Calculated properties

| crystal | case | functional | remark | initial-state ΔBE(O 1s) vs. the O mean in the defect-free film [eV] | O 1s binding energy shift in the initial-state approximation, relative to the same atom without the defect [eV] |
|---|---|---|---|---|---|
| indium zinc oxide (amorphous, 2 In per 1 Zn) | O atom (bonded to 4 In; 3.13 Å from the defect) at an O vacancy holding two H (charge +2; as one H on metal and a hydroxyl; the missing O was bonded to 4 In; nearest metals In at 1.9 Å, In at 2.4 Å, In at 2.5 Å, In at 2.9 Å and Zn at 3.5 Å) | r2SCAN | not checked against measurements; a learned potential made the glass; without the cell's charged background, about 0.2 eV higher per unit of positive charge; with the core hole its sign may differ | -0.19 | 0.20 |
| indium gallium oxide (amorphous, 2 In per 1 Ga) | O atom (bonded to 3 In; 1.84 Å from the defect) at interstitial H (charge +1; as a hydroxyl; nearest metals In at 2.5 Å, In at 2.6 Å, In at 2.7 Å, In at 2.7 Å and Ga at 3.2 Å) | r2SCAN | not checked against measurements; a learned potential made the glass; without the cell's charged background, about 0.2 eV higher per unit of positive charge; with the core hole its sign may differ | -0.47 | 0.22 |
| gallium zinc oxide (amorphous, 2 Ga per 1 Zn) | O atom (bonded to 2 Ga and 1 Zn; 2.83 Å from the defect) at interstitial H (charge -1; as H on metal; nearest metals Ga at 1.6 Å, Ga at 2.5 Å, Ga at 2.9 Å, Ga at 3.0 Å and Ga at 3.2 Å) | r2SCAN | not checked against measurements; a learned potential made the glass; usually not the lowest form at this charge; without the cell's charged background, about 0.2 eV higher per unit of positive charge; with the core hole its sign may differ | -0.32 | -0.02 |
| indium gallium oxide (amorphous, 1 In per 5 Ga) | O atom (bonded to 1 In and 2 Ga; 3.03 Å from the defect) at an O vacancy holding one H (charge -1; as H on metal; the missing O was bonded to 1 In and 2 Ga; nearest metals Ga at 1.8 Å, In at 2.1 Å, Ga at 2.1 Å, Ga at 3.4 Å and Ga at 3.6 Å) | r2SCAN | not checked against measurements; a learned potential made the glass; metals trap two of the electrons, and in HSE06 such forms are almost never as stable as charge +1; without the cell's charged background, about 0.2 eV higher per unit of positive charge; with the core hole its sign may differ | -0.03 | -0.10 |
| amorphous In-Ga-Zn oxide (In:Ga:Zn = 2:1:3) | O atom (bonded to 1 In, 1 Ga and 1 Zn; 2.92 Å from the defect) at an O vacancy holding one H (charge -1; as H on metal; the missing O was bonded to 2 In and 2 Zn; nearest metals In at 2.2 Å, In at 2.3 Å, Zn at 2.4 Å, Ga at 2.9 Å and Zn at 3.0 Å) | r2SCAN | not checked against measurements; a learned potential made the glass; it may ionize in a larger cell; metals trap two of the electrons, and in HSE06 such forms are almost never as stable as charge +1; without the cell's charged background, about 0.2 eV higher per unit of positive charge; with the core hole its sign may differ | -0.26 | 0.07 |
| glassy Ga₂O₃ | O atom (bonded to 3 Ga; 3.81 Å from the defect) at interstitial H (charge +1; as a hydroxyl; nearest metals Ga at 2.4 Å, Ga at 2.4 Å, Ga at 2.5 Å, Ga at 2.5 Å and Ga at 2.6 Å) | r2SCAN | not checked against measurements; a learned potential made the glass; without the cell's charged background, about 0.2 eV higher per unit of positive charge; with the core hole its sign may differ | -0.11 | 0.09 |
| amorphous In-Ga-Zn oxide (In:Ga:Zn = 2:1:2) | O atom (bonded to 1 In, 1 Ga and 1 Zn; 3.23 Å from the defect) at interstitial H (charge +1; as a hydroxyl; nearest metals Ga at 2.5 Å, Ga at 2.5 Å, Zn at 2.6 Å, In at 2.7 Å and In at 2.7 Å) | r2SCAN | not checked against measurements; a learned potential made the glass; includes a lasting rearrangement of the glass; without the cell's charged background, about 0.2 eV higher per unit of positive charge; with the core hole its sign may differ | -0.30 | -0.03 |
| a-InGaZnO (In:Ga:Zn = 1:3:6) | O atom (bonded to 2 Ga and 1 Zn; 2.46 Å from the defect) at an O vacancy holding two H (charge 0; as two H on metals; the missing O was bonded to 1 Ga and 3 Zn; nearest metals Ga at 1.6 Å, Zn at 2.1 Å, Zn at 2.2 Å, Zn at 2.7 Å and Zn at 3.4 Å) | r2SCAN | not checked against measurements; a learned potential made the glass; with the core hole its sign may differ | -0.25 | -0.06 |
| amorphous In-Zn oxide (In:Zn = 5:1) | O atom (bonded to 2 In and 1 Zn; to 3 In and 1 Zn without the defect; 3.14 Å from the defect) at interstitial H (charge -1; as a hydroxyl; nearest metals In at 2.4 Å, Zn at 2.5 Å, In at 2.7 Å, In at 2.9 Å and In at 2.9 Å) | r2SCAN | not checked against measurements; a learned potential made the glass; it may ionize in a larger cell; metals trap two of the electrons, and in HSE06 such forms are almost never as stable as charge +1; without the cell's charged background, about 0.2 eV higher per unit of positive charge; with the core hole its sign may differ | -0.16 | -0.05 |
| a-InGaZnO (In:Ga:Zn = 3:2:1) | O atom (bonded to 1 In and 2 Ga; 2.38 Å from the defect) at interstitial H (charge -1; as a hydroxyl; nearest metals In at 2.6 Å, Ga at 2.6 Å, In at 2.6 Å, In at 2.6 Å and Ga at 2.9 Å) | r2SCAN | not checked against measurements; a learned potential made the glass; it may ionize in a larger cell; metals trap two of the electrons, and in HSE06 such forms are almost never as stable as charge +1; without the cell's charged background, about 0.2 eV higher per unit of positive charge; with the core hole its sign may differ | 0.53 | 0.03 |
| low-density amorphous InGaZnO₄ (5.24 g/cm³) | O atom (bonded to 1 In, 2 Ga and 1 Zn; to 1 In, 1 Ga and 2 Zn without the defect; 2.65 Å from the defect) at an O vacancy holding one H (charge -1; as H on metal; the missing O was bonded to 2 In and 1 Zn; nearest metals In at 1.5 Å, In at 1.8 Å, Zn at 2.1 Å, Ga at 3.3 Å and Zn at 3.5 Å) | r2SCAN | not checked against measurements; a learned potential made the glass; it may ionize in a larger cell; metals trap two of the electrons, and in HSE06 such forms are almost never as stable as charge +1; without the cell's charged background, about 0.2 eV higher per unit of positive charge; with the core hole its sign may differ | -0.46 | -0.01 |
| amorphous In-Ga oxide (In:Ga = 3:1) | O atom (bonded to 3 In and 1 Ga; 2.91 Å from the defect) at an O vacancy holding two H (charge +2; as one H on metal and a hydroxyl; the missing O was bonded to 4 In; nearest metals In at 2.2 Å, In at 2.2 Å, In at 2.2 Å, In at 2.7 Å and In at 3.8 Å) | r2SCAN | not checked against measurements; a learned potential made the glass; without the cell's charged background, about 0.2 eV higher per unit of positive charge; with the core hole its sign may differ | 0.58 | 0.14 |
| a-InGaZnO (In:Ga:Zn = 1:1:4) | O atom (neighbours Ga at 1.82 Å (which has 4 O), Zn at 1.98 Å (4 O), Zn at 1.99 Å (4 O); 2.93 Å from the defect) at an O vacancy with one H 3.8 Å away (charge -1; as H on metal; the missing O was bonded to 1 In, 1 Ga and 2 Zn; the metals nearest to the vacant site are Zn at 1.6 Å, In at 1.6 Å, Zn at 2.1 Å, Zn at 2.4 Å and Ga at 2.9 Å) | r2SCAN | not checked against measurements; a learned potential made the glass; it may ionize in a larger cell; metals trap two of the electrons, and in HSE06 such forms are almost never as stable as charge +1; without the cell's charged background, about 0.2 eV higher per unit of positive charge; with the core hole its sign may differ | 0.07 | -0.69 |
| a-InGaZnO (In:Ga:Zn = 3:1:1) | O atom (bonded to 3 In; 3.76 Å from the defect) at interstitial H (charge -1; as H on metal; nearest metals Zn at 1.6 Å, Ga at 1.8 Å, In at 3.1 Å, In at 3.3 Å and In at 3.3 Å) | r2SCAN | not checked against measurements; a learned potential made the glass; usually not the lowest form at this charge; without the cell's charged background, about 0.2 eV higher per unit of positive charge; with the core hole its sign may differ | -0.61 | -0.02 |
| amorphous In-Ga-Zn oxide (In:Ga:Zn = 2:3:1) | O atom (bonded to 1 In and 2 Ga; 3.88 Å from the defect) at an O vacancy with one H 2.6 Å away (charge -1; as H on metal; the missing O was bonded to 3 In; the metals nearest to the vacant site are In at 1.5 Å, In at 2.0 Å, In at 2.3 Å, Ga at 3.1 Å and Zn at 3.2 Å) | r2SCAN | not checked against measurements; a learned potential made the glass; metals trap two of the electrons, and in HSE06 such forms are almost never as stable as charge +1; without the cell's charged background, about 0.2 eV higher per unit of positive charge; with the core hole its sign may differ | 0.11 | -0.14 |
| indium zinc oxide (amorphous, 1 In per 3 Zn) | O atom (bonded to 1 In and 3 Zn; 2.97 Å from the defect) at an O vacancy (charge +2; the missing O was bonded to 2 In and 2 Zn; nearest metals Zn at 2.1 Å, Zn at 2.5 Å, In at 2.5 Å, Zn at 2.9 Å and In at 2.9 Å) | r2SCAN | not checked against measurements; a learned potential made the glass; includes a lasting rearrangement of the glass; without the cell's charged background, about 0.2 eV higher per unit of positive charge; with the core hole its sign may differ | 0.66 | 0.23 |
| indium zinc oxide (amorphous, 1 In per 2 Zn) | O atom (bonded to 2 In and 2 Zn; 2.89 Å from the defect) at an O vacancy (charge +2; the missing O was bonded to 4 Zn; nearest metals Zn at 2.0 Å, Zn at 2.1 Å, Zn at 2.3 Å, Zn at 2.5 Å and Zn at 3.5 Å) | r2SCAN | not checked against measurements; a learned potential made the glass; includes a lasting rearrangement of the glass; without the cell's charged background, about 0.2 eV higher per unit of positive charge; with the core hole its sign may differ | -0.06 | -0.10 |
| amorphous In-Ga oxide (In:Ga = 1:1) | O atom (bonded to 1 In and 2 Ga; 3.66 Å from the defect) at interstitial H (charge -1; as H on metal; nearest metals Ga at 1.7 Å, In at 1.9 Å, Ga at 2.9 Å, Ga at 3.0 Å and In at 3.5 Å) | r2SCAN | not checked against measurements; a learned potential made the glass; usually not the lowest form at this charge; without the cell's charged background, about 0.2 eV higher per unit of positive charge; with the core hole its sign may differ | -0.32 | -0.34 |
| a-InGaZnO (In:Ga:Zn = 1:1:2) | O atom (bonded to 1 In, 1 Ga and 1 Zn; 3.44 Å from the defect) at an O vacancy (charge +2; the missing O was bonded to 1 Ga and 2 Zn; nearest metals Zn at 2.4 Å, Zn at 2.5 Å, Ga at 3.0 Å, Zn at 3.1 Å and Ga at 3.3 Å) | r2SCAN | not checked against measurements; a learned potential made the glass; without the cell's charged background, about 0.2 eV higher per unit of positive charge; with the core hole its sign may differ | 0.28 | 0.33 |
| indium gallium oxide (amorphous, 1 In per 2 Ga) | O atom (bonded to 1 In and 2 Ga; 3.46 Å from the defect) at interstitial H (charge -1; as H on metal; nearest metals Ga at 1.5 Å, Ga at 2.8 Å, Ga at 3.0 Å, Ga at 3.3 Å and In at 3.4 Å) | r2SCAN | not checked against measurements; a learned potential made the glass; usually not the lowest form at this charge; without the cell's charged background, about 0.2 eV higher per unit of positive charge; with the core hole its sign may differ | 0.20 | 0.03 |
| amorphous Ga-Zn oxide (Ga:Zn = 5:1) | O atom (bonded to 3 Ga; 3.47 Å from the defect) at interstitial H (charge -1; as a hydroxyl; nearest metals Ga at 2.3 Å, Ga at 2.5 Å, Ga at 2.6 Å, Zn at 2.7 Å and Ga at 2.9 Å) | r2SCAN | not checked against measurements; a learned potential made the glass; metals trap two of the electrons; without the cell's charged background, about 0.2 eV higher per unit of positive charge; with the core hole its sign may differ | -0.21 | 0.02 |
| gallium zinc oxide (amorphous, 1 Ga per 5 Zn) | O atom (bonded to 1 Ga and 2 Zn; 3.51 Å from the defect) at an O vacancy (charge 0; the missing O was bonded to 2 Ga and 1 Zn; nearest metals Ga at 1.6 Å, Ga at 1.8 Å, Zn at 2.5 Å, Zn at 3.0 Å and Zn at 3.4 Å) | r2SCAN | not checked against measurements; a learned potential made the glass; with the core hole its sign may differ | 0.18 | 0.34 |
| a-InGaZnO (In:Ga:Zn = 4:1:1) | O atom (bonded to 3 In and 1 Zn; 2.77 Å from the defect) at an O vacancy holding two H (charge +2; as one H on metal and a hydroxyl; the missing O was bonded to 3 In and 1 Zn; nearest metals In at 2.1 Å, In at 2.3 Å, Zn at 2.3 Å, In at 2.6 Å and Ga at 3.3 Å) | r2SCAN | not checked against measurements; a learned potential made the glass; without the cell's charged background, about 0.2 eV higher per unit of positive charge; with the core hole its sign may differ | 0.53 | 0.19 |
| gallium zinc oxide (amorphous, 1 Ga per 2 Zn) | O atom (bonded to 1 Ga and 3 Zn; 3.33 Å from the defect) at an O vacancy (charge +2; the missing O was bonded to 4 Zn; nearest metals Zn at 1.9 Å, Zn at 2.1 Å, Zn at 2.4 Å, Zn at 3.0 Å and Zn at 3.3 Å) | r2SCAN | not checked against measurements; a learned potential made the glass; without the cell's charged background, about 0.2 eV higher per unit of positive charge; with the core hole its sign may differ | 0.62 | 0.18 |